When Ru on In's site in zinc-blende InP in F-43m (charge +1) is calculated with r²SCAN, the radial distance R of the 4 nearest P atoms from Ru is 2.29 Å and the harmonic ruthenium–phosphorus stretch constant for the 4 closest phosphorus atoms is 8.7 eV/Å².
When gaseous Si(OtBu) (name: (tert-butoxo)silicon) is calculated with ωB97M-V//ωB97X-D3(BJ), the change in cation energy upon geometry optimization from the neutral structure is -0.49 eV and the energy change of the anion on relaxation from the neutral geometry is -0.14 eV.
We ran rev-vdW-DF2//r²SCAN+rVV10 on the reaction OctPO3H2 → C8H18O3P* + H* (by O-H scission, opening one of the surface's Si-O bonds; OctPO3H2 = octylphosphonic acid) on methylated amorphous SiO2 with 2.8 × 10¹⁴ Si-CH3/cm² and 1.4 × 10¹⁴ OH/cm² (SiOCH model) (2.90 nm² of surface per supercell) (remark: not checked against measurements; one patch of a glass that a learned potential made; the slab may have a lower form) and found that its ΔE_rxn (separated reactants → adsorbed products, surface annealed) is -0.18 eV.
We ran RPBE//rev-vdW-DF2 on the reaction cyclo[CCCHCHCH]* → CHCHCHCC* on Al-terminated RuAl(100) precovered with 5.6 Cl per nm² (slab area 1.07 × 10⁻¹⁴ cm² per cell) (remark: the layer rearranges into a higher form than its reference, and a lower one may exist; the search may have missed a lower arrangement of the layer) and found that its forward barrier Ea,fwd, referenced to the adsorbed reactant is 1.59 eV.
We ran LDA on polar orthorhombic HfO2 (space group Pca2₁) ((011) thin film under +3% biaxial strain) (remark: not checked against measurements) and found that its tr(ε^S)/3 (static, relative) is 24.5, its film k value (static, out-of-plane, fixed strain) is 24.1, its average ion-clamped dielectric constant ε∞ is 5.14, its ε11^S (static, a = long axis) is 21.4, its ε22(0), electronic plus ionic, at fixed strain is 26.5 and its static dielectric constant along the polar c axis at fixed strain is 25.6.
When an ordered monolayer of the phosphonic acid C10H6F17O3P (R-PO(OH)2 → RPO3H* + H*, R = 1H,1H,2H,2H-perfluorodecyl, H* on a surface anion) on clean Cu2O(111) surface is calculated with rev-vdW-DF2 (remark: not checked against measurements; a non-stoichiometric surface may be more stable; a small difference, which magnifies errors; at one density or more, includes a rearrangement of the surface; at one density or more, a proton has passed between the heads, so the equation gives their average form), the reaction energy per additional molecule as coverage goes from 2.15 to 3.23 nm⁻² (negative if favourable) is -3.0 eV.
When wurtzite GaN containing 16.7 at.% scandium relative to total cations (fully relaxed, one Ga40Sc8N48 SQS, uniform switching through the layered hexagonal (P6_3/mmc) structure) is calculated with r²SCAN+rVV10, the saddle-point volume per cation site is 22.75 Å3, the transition-state c/a ratio is 1.364 and the calculated bandgap (at the transition state) is 1.97 eV.
When a Ga atom (neighbours O at 1.87, 1.93, 1.98 and 2.02 Å; H at 1.79 Å; nearest metal Ga at 2.83 Å; 1.74 Å from the defect) at an O vacancy holding one H (charge 0; as H on metal; the missing O was bonded to 3 Ga; nearest metals Ga at 1.7 Å, Ga at 1.7 Å, Ga at 2.0 Å, Ga at 3.3 Å and Zn at 3.4 Å) in amorphous Ga-Zn-O with Ga:Zn = 2:1 is calculated with LAK on r²SCAN geometries (remark: a learned potential made the glass; this form is never the stable one in HSE06), the site-projected s spin magnetisation (PAW sphere) is 0.003 electrons, the atomic p spin population (PAW sphere) is 0.009 electrons and the l = 2 spin population in the atom's PAW augmentation sphere is 0.010 electrons.
When a C atom (in C9H24HfN3; bonded to 3 H and C; one of 3 alike) of the adsorbed product of the step Si-H* + Hf(NEtMe)4 → Si-Hf(NEtMe)3* + HNEtMe on H-terminated Si(111) (one H per top-layer Si atom) (surface coverage 0.87 nm⁻²) is calculated with r²SCAN ΔSCF on r²SCAN+rVV10 geometries (remark: its lab check passed, but had no case like this; the product may have lower forms), the C 1s BE (vs. E_vac of the adsorbate-free surface, one-point calibration to experiment) is 289.81 eV.
We ran DD-RSH-CAM on a Sn-on-Sb substitution in AlSb in F-43m, No. 216 (remark: this charge state isn't settled) and found that its nearest-neighbor Sn-Al distance (charge state +1) is 2.62 Å and its Sn displacement from the ideal lattice site, charge state +1 is 0.08 Å.
We ran PW6B95-D3(BJ)//ωB97X-D3(BJ) on the gas-phase protolysis Ru(C2H5)Cp(CO)2 + HCl → RuCpCl(CO)2 + C2H6 (remark: the same calculation in ωB97M-V missed its lab check on activation energies; one step's saddle wasn't found in DFT) and found that its TS enthalpy at 298 K relative to separated reactants (singlet pathway, step 1 of 2) is 79.0 kJ mol⁻¹.
When an adlayer of iPr-amd on Co(0001) (1.33 nm² cell, iPr-amd: N,N'-diisopropylacetamidinate) is calculated with optB88-vdW//rev-vdW-DF2 (remark: not checked against measurements), the integral formation energy per adsorbate at 0.8 nm⁻² coverage, vs. CH4(g), NH3(g) and H2(g) is 5.19 eV, the integral formation energy per adsorbate at 1.5 nm⁻² coverage, vs. CH4(g), NH3(g) and H2(g) is 5.29 eV and the integral formation energy per adsorbate at 2.3 nm⁻² coverage, vs. CH4(g), NH3(g) and H2(g) is 6.10 eV.
We ran r²SCAN+rVV10 on the etch step *NbCl3 + *Cl → NbCl4(g) (the Nb is an adatom, and takes Cl from the terrace) on Nb(110) whose terrace holds 3.3 Cl atoms per nm² (periodic surface cell, 1.23 nm² in area) (remark: not checked against measurements; the open-shell product is less sure) and found that its ΔE_rxn including desorption of the products is 6.02 eV and its product desorption energy is 5.83 eV.
When the gas-phase reaction Si3H8 + H2O → SiH2(SiH3)(OH) + SiH4 is calculated with transition-state theory on ωB97M(2)//PBE0-D3(BJ) (remark: not checked against measurements; the barrier from the reactants' complex may be much higher), the lg(k′/s⁻¹) at 200 °C and 100 Pa coreactant partial pressure, pseudo-first-order is -16.0, the lg(k′/s⁻¹) at 300 °C and 100 Pa coreactant partial pressure, pseudo-first-order is -12.7 and the lg(k′/s⁻¹) at 400 °C and 100 Pa coreactant partial pressure, pseudo-first-order is -10.3.
We ran transition-state theory on r²SCAN+rVV10 on the reaction O-H* + Ru(dmbd)(CO)3 → O-Ru(CO)3(dmbd·H)* (Ru(dmbd)(CO)3 = tricarbonyl(2,3-dimethylbutadiene)ruthenium) on amorphous MoO3 surface bearing 4.1 OH groups per square nanometer, a model of the native oxide on Mo metal (surface cell area 1.46 nm², p = 10 Pa) (remark: this method missed its lab check on sticking probabilities; a lower path may exist; a structure isn't fully relaxed; one patch of a glass that a learned potential made; the path was followed in a higher electronic state) and found that its log10(k_rev/s⁻¹) at 250 °C is 5.2.
When interstitial H in amorphous In-Ga-Zn oxide (In:Ga:Zn = 2:1:3) (mean over samples) is calculated with r²SCAN (remark: a learned potential made the glass; not checked against measurements; the RPA puts such levels lower in energy), the depth of the (+1/-1) level below the conduction band edge with each charge state at its most stable site and only the hydride counted at -1 is -1.12 eV.
We ran PBE0-D3(BJ)//ωB97X-D3(BJ) on the gas-phase dissociative electron attachment e⁻ + AlMe(SMe) → Al(SMe) + CH3⁻ (remark: not checked against measurements) and found that its thermochemical threshold at 0 K is 1.90 eV.
When the etch step (*Ge)GeF3 + HCl(g) → *GeH + GeClF3(g) (HCl breaking the last Ge-Ge back bond; once the site has reacted with 2 HF) on Ge(100)-2×1 with the dangling bond of every dimer atom saturated by one H (simulation box with 1.28 nm² in-plane area) is calculated with r²SCAN+rVV10 (remark: may include the relief of strain in an etched pit; other bonds change too), the change in supercell dipole along the outward surface normal, from the pre-reaction surface to the post-reaction surface free of gaseous products is 0.44 e Å.
We ran transition-state theory on rev-vdW-DF2//r²SCAN+rVV10 on the reaction [C5H7O2]* + RuCpEt(CO)2 → [C5H7O2]Ru(C5H5)Et(CO)* + CO (RuCpEt(CO)2 = dicarbonyl(cyclopentadienyl)(ethyl)ruthenium) at a full inhibitor layer of acetylacetone (enol) (bound by Hacac + NH2* → C5H7O2* + NH3; 3.4 per nm²) on non-crystalline Si3N4 with 4.3 surface NH2 and 4.3 surface NH per square nanometer (surface cell area 1.16 nm², p = 10 Pa) (remark: not checked against measurements; an unconfirmed saddle; its edge-sharing tetrahedra may be unusually reactive; one patch of a glass that a learned potential made; the slab has a lower form; with estimated vibrations) and found that its log10 of the net rate per site in s⁻¹ at 150 °C, for this reaction in the absence of competing ones is -22.3, its log10 of the net rate per site in s⁻¹ at 250 °C, for this reaction in the absence of competing ones is -18.6 and its log10 of the net rate per site in s⁻¹ at 350 °C, for this reaction in the absence of competing ones is -16.0.
We ran r²SCAN on the F-F pair (F off-centre on a vacant Al site) in Al in Fm-3m (108-site supercell) (remark: not checked against measurements; may include binding to the vacancy beside F; the two sharing one site, which wasn't tried, may be lower; the interaction reaches far, so further shells and periodic images may matter; only an order of magnitude, with no vibrational entropy) and found that its common logarithm of the equilibrium pair formation constant at 100 °C (pairs over the product of unbound solutes, each normalised per host atom, at infinite dilution) is 14.0 and its common logarithm of the equilibrium pair formation constant at 400 °C (pairs over the product of unbound solutes, each normalised per host atom, at infinite dilution) is 7.3.
We ran HSE on a Ge-on-Al substitution adjacent to a Si-on-Al substitution in w-AlN (minimum-energy configuration at every charge state) (remark: not checked against measurements) and found that its relaxation volume of the defect with charge 0 is 4.9 Å3, its slope of the defect formation energy versus biaxial strain in the (001) plane (tensile positive) for charge state 0 is 55 meV/%, its strain derivative of the defect formation energy for uniaxial stress along [100] (tensile strain positive), charge state 0, minimum over defect orientations is 14 meV/% and its strain derivative of the defect formation energy for uniaxial stress along [100] (tensile strain positive), charge state 0, maximum over defect orientations is 31 meV/%.
When the gas-phase dissociation GeCl2(OMe) → GeCl2 + OCH3 is calculated with ωB97M-V//ωB97X-D3(BJ) (remark: not checked against measurements), the D_0 is 1.58 eV.
When the aqueous cleavage of the Si-Si bond of Si(SiH3)3-SiH3 (a cluster model of silicon) by water (3 further explicit waters, in pure water, direct path with no adduct) is calculated with PBE0-D3(BJ)/SMD//B3LYP-D4 (remark: this method missed its lab check; the change with temperature is unreliable), the lg(k/s⁻¹) per bond from Eyring theory in pure H2O at 80 °C is -10.7 and the lg(k/s⁻¹) per bond from Eyring theory in pure H2O at 160 °C is -7.7.
We ran DD-PBE0 on interstitial O in amorphous InGaZnO4 (at a site where it rests at charge 0 as a peroxide ion, with O bonded to Ga at 1.86 Å, and O bonded to Zn at 2.01 Å, In at 2.15 Å) (remark: a learned potential made the glass; not checked against measurements, and a related check on crystals missed; a single hole may be bound too weakly; one site in one model) and found that its (−1/0) acceptor level below the conduction band is 0.89 eV, its (−2/−1) double acceptor level below the conduction band is 1.78 eV, its acceptor ionization energy (−1/0) is 2.62 eV and its (−2/−1) double acceptor level above the valence band is 1.73 eV.